Calculated properties

A C atom (bonded to 3 H and Si; one of 3 alike) of intact adsorbed SiHMe3 on bare monoclinic-phase HfO$_{2}$ (001) substrate (areal coverage of 0.95 per square nanometer) was studied in r2SCAN+rVV10 (remark: the surface is metastable, as it has a lower form; at best metastable, as a reacted form is lower), where its d(C–H) equals 1.09 Å, its d(C–Si) equals 1.86 Å and its height above the topmost non-hydrogen atom of the adsorbate-free surface equals 2.9 Å.
Within r2SCAN+rVV10, a C atom (bonded to 3 H and N; one of 3 alike) of intact adsorbed NMe3 on pristine NiSi(010) in the Pnma setting with b as the smallest lattice parameter (areal coverage of 0.89 per square nanometer) (remark: the thin slab distorts; the surface is metastable, as it has a lower form) is found to have a d(C–H) of 1.09 Å, a d(C–N) of 1.48 Å and a height above the topmost non-hydrogen atom of the adsorbate-free surface of 2.4 Å.
Within r2SCAN+rVV10, a C atom (bonded to H and 2 C, and to Ru of the surface; one of 2 alike) of intact adsorbed HfCp2Me2 on bare Ru(0001) (coverage 0.99 per nm²) (remark: partly dissociated, with a bond stretched by over 18%) is found to have a d(C–H) of 1.08 Å, a smallest bond length d(C–C) of 1.40 Å, a largest bond length d(C–C) of 1.46 Å, a C–Ru(surf) bond length of 2.44 Å and a height above the topmost non-hydrogen atom of the adsorbate-free surface of 2.4 Å.
A C atom (bonded to 2 H, C and Ga; one of 3 alike) of intact adsorbed GaEt3 on pristine MgO (100) facet (areal coverage of 0.71 per square nanometer) was studied in r2SCAN+rVV10, where its d(C–H) equals 1.10 Å, its length of the C–C bond equals 1.53 Å, its d(C–Ga) equals 2.03 Å and its height above the topmost non-hydrogen atom of the adsorbate-free surface equals 2.7 Å.
Within r2SCAN+rVV10, a C atom (in C4H10AlO; bonded to 3 H and Al) of the adsorbed product of the step AlMe2(OiPr) → AlMe(OiPr)* + Me* on bare Cu(111) (coverage 1.14 per nm²) (remark: the product may have lower forms) is found to have a d(C–H) of 1.09 Å, a d(C–Al) of 1.95 Å and a height above the topmost non-hydrogen atom of the adsorbate-free surface of 3.7 Å.
A C atom (in C2H5Zn; bonded to 2 H, C and Zn) of reacted ZnEt2 (split into C2H5Zn (on O) and C2H5 (on Zn)) on hydroxylated wurtzite ZnO(0001) (5.6 bridging OH/nm²) (areal coverage of 0.92 per square nanometer) was studied in r2SCAN+rVV10 (remark: the slab has an unscreened polarization field; other products may be lower), where its d(C–H) equals 1.09 Å, its length of the C–C bond equals 1.53 Å, its d(C–Zn) equals 1.95 Å and its height above the topmost non-hydrogen atom of the adsorbate-free surface equals 3.6 Å.
A C atom (in CH3; bonded to 3 H, and to Si of the surface; one of 2 alike) of reacted AlMe2(OiPr) (split into Al (on N), 2 × CH3 (on Si) and C3H7O (on Si)) on pristine β-Si$_{3}$N$_{4}$(0001) (areal coverage of 0.67 per square nanometer) was studied in r2SCAN+rVV10 (remark: the surface is metastable, as it has a lower form; other products may be lower), where its d(C–H) equals 1.09 Å, its C–Si(surf) bond length equals 1.87 Å and its height above the topmost non-hydrogen atom of the adsorbate-free surface equals 1.4 Å.
A C atom (in a molecule with no bond to the surface; bonded to H, 2 C and Pt; one of 4 alike) of intact adsorbed Pt(MeCp)Me3 on hydroxylated α-Al$_{2}$O$_{3}$(0001) surface with 15.3 bridging OH groups per nm² (areal coverage of 0.73 per square nanometer) was studied in r2SCAN+rVV10, where its d(C–H) equals 1.08 Å, its smallest bond length d(C–C) equals 1.42 Å, its largest bond length d(C–C) equals 1.44 Å, its d(C–Pt) equals 2.32 Å and its height above the topmost non-hydrogen atom of the adsorbate-free surface equals 5.1 Å.
A C atom (bonded to 3 H and C) of intact adsorbed Si(nPr)Cl3 on hydroxylated anatase TiO$_{2}$(001) at a terminal OH coverage of 4.7 nm⁻² (areal coverage of 0.78 per square nanometer) was studied in r2SCAN+rVV10 (remark: the real surface's full reconstruction is left out), where its d(C–H) equals 1.09 Å, its length of the C–C bond equals 1.52 Å and its height above the topmost non-hydrogen atom of the adsorbate-free surface equals 2.5 Å.
Within r2SCAN+rVV10, a C atom (bonded to 2 H, C and S) of intact adsorbed EtSH on bare zinc-blende ZnS(110) (areal coverage of 0.82 per square nanometer) is found to have a d(C–H) of 1.09 Å, a length of the C–C bond of 1.51 Å, a d(C–S) of 1.83 Å and a height above the topmost non-hydrogen atom of the adsorbate-free surface of 2.3 Å.
Within r2SCAN+rVV10, a C atom (in a molecule with no bond to the surface; bonded to H and 2 C; one of 4 alike) of intact adsorbed benzotriazole on Si(100)-2×1 surface saturated with H–Si–Si–OH dimers, all oriented the same way within a row (areal coverage of 0.85 per square nanometer) (remark: the surface is metastable, as it has a lower form) is found to have a d(C–H) of 1.08 Å, a smallest bond length d(C–C) of 1.38 Å, a largest bond length d(C–C) of 1.41 Å and a height above the topmost non-hydrogen atom of the adsorbate-free surface of 2.6 Å.
A C atom (in CH3; bonded to 3 H, and to Al of the surface) of the adsorbed product of the step Pt(MeCp)Me3 → Pt(MeCp)Me2* + Me* on bare Al(111) surface (areal coverage of 0.91 per square nanometer) was studied in r2SCAN+rVV10 (remark: the product may have lower forms), where its d(C–H) equals 1.09 Å, its C–Al(surf) bond length equals 2.01 Å and its height above the topmost non-hydrogen atom of the adsorbate-free surface equals 2.5 Å.